Simulation summary

| formula | symmetry | system | method | remark | result |
|---|---|---|---|---|---|
| RuRh3Al4 | Pmmm, No. 47 | neutral rhodium vacancy (V_{Rh}) (site 2 of 2), 32-atom cell | DFT (r2SCAN) | - | average outward breathing displacement of the defect's nearest neighbours -0.057 Å; greatest distance moved by any host atom 0.062 Å |
| HgGeTe | P3m1, No. 156 | mercury-site gallium (Ga_{Hg}), 25% Ga | DFT-LDA | - | density of states N(E) averaged over approximately E_F ± 0.4 eV 0.345 states/eV per atom |
| Hf3ZrNi4Ga2Bi2 | C2, No. 5 | - | hybrid DFT (HSE06) | - | ρ_calc 10.81 g/cm^3; average distance from each atom to its closest neighbor 2.545 Å; a-axis lattice constant 8.517 Å; b 12.01 Å; length of lattice vector c 6.023 Å; ∠(a, c) of the conventional cell 135.0 ° |
| SrIn8(100) slab | I4/mmm, No. 139 | 4.9 Å film | r2SCAN+D4 | - | vacuum work function 4.20 eV |
| TiAu2 | I4/mmm, No. 139 | gold-site lutetium (Lu_{Au}), 1 in 18 | OFR2 | doubtful: it includes the strain energy of another functional's geometry | ΔE_sub 1.26 eV |
| 2H-BaNiO3 | P63/mmc | Cr substituting for Ni, 1 in 6 | DFT (PBEsol) | - | theoretical energy gap between occupied and unoccupied states 0.237 eV |
| Cd2Hg3Te5 | Imm2, No. 44 | - | Stillinger-Weber (force field) | - | bulk elastic modulus 42 GPa |
| ZrMnGe | I4/mmm, No. 139 | - | r2SCAN+rVV10 | - | total magnetic moment per atom 1.22 μ_B/atom |
| BaIr2Sn2 | I4/mmm, No. 139 | neutral tin vacancy (V_{Sn}), 25-atom cell, from the pure elements | MS-B86bl | doubtful: it includes the strain energy of another functional's geometry | ΔE_f 2.77 eV |
| MgCuSi | P31m, No. 157 | - | r2SCAN+D3(BJ) | - | density of states N(E) averaged over approximately E_F ± 0.4 eV 0.372 states/eV per atom |
| WMo3Se4Te4 | Pmm2, No. 25 | molybdenum-site indium (In_{Mo}) (site 3 of 3), 1 in 6 | r2SCAN+rVV10 | doubtful: the moment doesn't fit the electron count, so bands are partly filled on this k-mesh | net magnetic moment of the simulation cell (spin only) 1.375 μB; largest local spin magnetic moment μ_spin 0.520 μB |
| TiW4 | I4/m | (110) surface, 14.9 Å film | DFT (r2SCAN) | - | vacuum work function 4.05 eV |
| LiSnBr3 | R3c | - | HISS | - | theoretical smallest direct gap 3.885 eV |
| Co3NiCu3 | R3m, No. 160 | - | DFT (r2SCAN) | - | average volume per atom 11.1 Å^3/atom |
| Pt2NiAg | R-3m | - | PET-OMat-S (machine-learned potential) | - | polycrystalline shear modulus in the Voigt-Reuss-Hill approximation 62.15 GPa; modulus of elasticity (Hill average) 167.2 GPa; elastic stiffness c11 302.8 GPa; elastic stiffness c12 141.0 GPa; elastic stiffness c13 115.3 GPa; elastic stiffness c33 277.9 GPa |
| Mo4Cr3(100) slab | I4/mmm, No. 139 | 4.5 Å film | r2SCAN+rVV10 | - | vacuum work function 4.08 eV |
| Ni4CuSe8(001) slab | F-43m, No. 216 | 9.9 Å film | DFT (r2SCAN) | - | vacuum work function 5.35 eV |
| MgNi3(0001) slab | P63/mmc, No. 194 | 6.2 Å film | DFT-LDA | - | vacuum work function 4.62 eV |
| ScHfN2 | P4/mmm, No. 123 | - | DFT (r2SCAN) | - | density of states N(E) averaged over approximately E_F ± 0.4 eV 0.215 states/eV per atom |
| Ta4FeCo(100) slab | I422, No. 97 | 6.0 Å film | DFT (r2SCAN) | - | average distance from each atom to its closest neighbor 2.455 Å; z_max − z_min of the slab's atomic positions 4.484 Å; minimum nearest-neighbour distance 2.372 Å |
| SrPdTe(110) slab | I41md, No. 109 | 14.1 Å film | hybrid DFT (HSE06) | - | average distance from each atom to its closest neighbor 2.834 Å; z_max − z_min of the slab's atomic positions 13.14 Å; minimum nearest-neighbour distance 2.573 Å |
| Pb3CdS2Se2(11-20) slab | R-3m, No. 166 | 4.2 Å film | hybrid DFT (HSE06) | - | theoretical VBM–CBM gap 2.60 eV |
| Ti3Cu4Ge2 | P-62m, No. 189 | - | DFT (r2SCAN) | - | a-axis lattice constant 6.159 Å; length of lattice vector c 3.832 Å; ρ_calc 7.163 g/cm^3; average distance from each atom to its closest neighbor 2.446 Å; minimum nearest-neighbour distance 2.387 Å |
| TaNb2CrN2 | P4/nmm | (100) surface, 7.6 Å film | DFT (r2SCAN) | doubtful | total magnetic moment per atom 0.12 μ_B/atom |